Computed values

Crystal  Symmetry  System  Theory  Result
lonsdaleite germanium  -  +3.6% isotropic strain within the (0001) plane  LAK  lowest optical phonon at the zone centre (negative if imaginary) 61.62 cm⁻¹
orthorhombic tungsten monoboride  -  at p = 10 GPa  r2SCAN  longest distance from B to its first shell of neighbours 1.847 Å; change in volume -2.610 %
rhombohedral Cd₂PI  R3m  -1.5% isotropic strain within the (0001) plane  PBE+D3(BJ)  lowest optical phonon at the zone centre (negative if imaginary) 38.51 cm⁻¹
tetragonal CaPbTi₂O₆  P4/mmm  at p = 8 GPa  PBEsol+U  calculated smallest direct gap 1.901 eV